Within PBEsol, AlIn2Se2S2 (C2/m, #12) is found to have a bulk modulus B of 54 GPa.
Within HSE06, Nb3CN2 (Amm2) is found to have a bulk modulus B of 301 GPa.
K2NaInI4 (P2/m, #10) was studied in PBEsol, where its bulk modulus B equals 15 GPa.
RhAl3 (Pm-3n, #223) was studied in r2SCAN, where its bulk modulus B equals 151 GPa.
LaCu3B (Pm-3m, #221) was studied in PBEsol, where its bulk modulus B equals 118 GPa.
Cr3S2 (I4/mmm, #139) was studied in rVV10, where its bulk modulus B equals 76 GPa.
Within PET-OMAD-S (machine-learned potential), LaRu2SiAs (I4mm) is found to have a bulk modulus B of 130 GPa.
SrAu3Ag2 (P6/mmm, #191) was studied in PBEsol, where its bulk modulus B equals 100 GPa.
Within MACE-MPA-0+D3(BJ) (machine-learned potential), BaSrS2O8 (R-3) is found to have a bulk modulus B of 43 GPa.
Within PBEsol, BaAl2Te2Se2 (Pnc2, #30) is found to have a bulk modulus B of 27 GPa.
HgBeZn2S4 (R3m, #160) was studied in PBEsol, where its bulk modulus B equals 75 GPa.
Within MACE-MPA-0 (machine-learned potential), BeCd4Se3Te2 (Imm2, #44) is found to have a bulk modulus B of 43 GPa.